EAM (force field) gives Fe2CoPd2Ni [P4mm] a lowest optical phonon at the zone centre (negative if imaginary) of 87.28 cm⁻¹.